{"formula": "ZnF₂(110) plus one ZnF₂ unit", "case": "reaction ZnCl2* → ZnCl2(g) at the added Zn atom (originally bonded to 5 F), 1.65 nm^2 surface supercell", "xc": "rev-vdW-DF2//r²SCAN+rVV10", "remark": "not checked against measurements", "desorption energy (E_des) of the etch product [eV]": 1.35}
{"formula": "m-HfO₂(1̄11) fluorinated to 18.3 F per nm²", "case": "reaction Hf(NH2)3* + F* → Hf vacancy + HfF(NH2)3(g) at a top Hf atom (originally bonded to already come out onto the surface, 6.3 Å from its site, and has 6 F), on a reconstructed surface, cell area 1.31 nm²", "xc": "r²SCAN+rVV10", "remark": "not checked against measurements; the surface has many rebuilt forms, and lower ones may exist; the surface is metastable, as it has a lower form", "desorption energy (E_des) of the etch product [eV]": 4.20}
{"formula": "amorphous AlF3", "case": "reaction Al(HCOO)* + 2 F* → Al vacancy + AlF2(HCOO)(g) at a top Al atom (originally bonded to 5 F), 1.39 nm² cell", "xc": "HSE06-D3(BJ)//r²SCAN+rVV10", "remark": "not checked against measurements; one site of one small amorphous model", "desorption energy (E_des) of the etch product [eV]": 4.05}
{"formula": "adsorbate-free amorphous Al₂O₃", "case": "reaction Al(acnac)3* + 3 H* (on O) → Al vacancy holding 3 H + Al(acnac)3(g) (acnac = 4-iminopent-2-en-2-olate) at a top Al atom (originally bonded to 3 O), 1.11 nm^2 surface supercell", "xc": "rev-vdW-DF2//r²SCAN+rVV10", "remark": "not checked against measurements; a state may be metastable; crowded by its periodic images; one patch of a glass that a learned potential made", "desorption energy (E_des) of the etch product [eV]": 2.38}